We ran DFT-LDA on GaAl₃O₆ (R3) and found that its volume is 8.7 Å³ per atom.